Computed values

Formula; Symmetry; Case; Method; Remark; Result
MgCd2Zn3O6; Pm; Hg substituting for Cd (site 1 of 2), 1 in 4; r²SCAN; -; "a 5.710 Å; b 3.307 Å; lattice parameter c 8.399 Å; average of the 4 shortest interatomic distances from the doping site 2.228 Å; ΔV_atom/V_atom 0.422 %"
WUB4; Cmmm; V_{W}^× center, 24 atoms per supercell, pure elements as reference; HSE; doubtful: it includes the strain energy of another functional's geometry; ΔEf 2.42 eV
Ga6Fe6Mn; Immm; V_{Ga}^× center (10-fold site), 26-site supercell; r2SCAN+rVV10; -; "density of electronic states g(E) within roughly 0.4 eV on either side of the Fermi level 0.460 states/eV per atom; spin polarisation near the Fermi level -25.49 %; net spin magnetisation per cell 32.62 μB; maximum local spin moment 3.973 μB"
Cu4PdYb; F-43m; -; AM05; -; density of electronic states g(E) within roughly 0.4 eV on either side of the Fermi level 0.291 states/eV per atom
ZnCdMgSe3 (010); Imm2; t_film = 4.2 Å; SCAN+rVV10; -; E_vac − E_CBM 3.57 eV
cubic indium phosphide; F-43m; Sc_{In} center, substitution level 1/16; r²SCAN; -; ΔE_sub -1.40 eV
Zn2AgY3 (110); P4/mmm; t_film = 5.0 Å; HSE; doubtful: it includes the strain energy of another functional's geometry; surface energy 1.16 J/m2
Al5NiTaTi; P4/mmm; Cd_{Al} center (next to 8 Al and 4 Ta), substitution level 1/20; GGA-PBEsol; -; "density of electronic states g(E) within roughly 0.4 eV on either side of the Fermi level 0.812 states/eV per atom; spin polarisation near the Fermi level 1.35 %; maximum local spin moment 0.364 μB"